DFT results

In2Ge2S5 (Pna21), (011) surface
functional: DFT (r2SCAN)
surface energy γ: 0.36 J/m2

Ni31Si12 (P321, no. 150)
functional: DFT (r2SCAN)
calculated density: 7.82 g cm⁻³
formation energy with respect to competing phases: 2 meV per atom
E_coh: 5.12 eV atom⁻¹
DOS at the Fermi level: 0.57 per eV per atom
lab value: density = 7.56 g/cm³ (hexagonal, calculated from X-ray lattice constants)

orthorhombic DyAlO3, (100) face
functional: DFT (r2SCAN)
surface energy γ: 1.88 J/m2

ThPa3NbV4Si3O28 (P1, no. 1)
functional: r2SCAN+U
E_f: -3.10 eV atom⁻¹

Ni2TiO4 (Fd-3m, no. 227)
functional: r2SCAN+U
weighted surface energy of the Wulff shape: 1.67 J/m2
flatness of the Wulff construction: 1
crystal elongation from the Wulff construction: 1
equilibrium crystal shape (ECS) sphericity Ψ: 0.96
energy of formation for a particle 5 nanometres in size: -1.986 eV atom⁻¹

Fe4Ni5Pt3 (Pmmm)
functional: DFT (r2SCAN)
incompressibility: 208 GPa

Gd4Fe3O12 (P-1, no. 2)
functional: DFT (r2SCAN)
remark: the magnetic order is undecided
highest magnetic moment on any atom: 6.86 μ_B
spontaneous magnetization: 0.52 T
min(E_non-FM) − E_FM: -18 meV per magnetic atom

La2BeGeO6 (Fm-3m, no. 225), (210) face
functional: DFT (r2SCAN)
surface energy γ: 0.98 J/m2

ordered In1.5Ga0.5O3 (R-3, no. 148)
functional: DFT (r2SCAN)
magnetic moment: 0.00 μB/atom

FeZr6Br12 (R-3, no. 148), (4-3-11) face
functional: r2SCAN+rVV10
surface energy γ: 0.26 J/m2

K2TiO2(O2) (Cmcm, no. 63)
functional: hybrid DFT (HSE06)
magnetic moment: 0.00 μB/atom

AgTiO2F (Ima2, no. 46)
functional: DFT (r2SCAN)
high-frequency dielectric constant ε_∞ (r2SCAN): 5.55

Ni2Zn3Sn2 (P63/mmc, no. 194), (10-10) face, no spin
functional: DFT (r2SCAN)
surface energy γ: 0.96 J/m2

La2O(O2)2 (C2/c, no. 15)
functional: DFT (r2SCAN)
calculated density: 5.95 g cm⁻³
E_coh: 5.74 eV atom⁻¹

Cu4Te5S (Pmmn), (011) surface
functional: DFT (r2SCAN)
surface energy γ: 0.25 J/m2

KMo3N4 (P-3m1, no. 164), (0001) face
functional: DFT (r2SCAN)
work function: 2.37 eV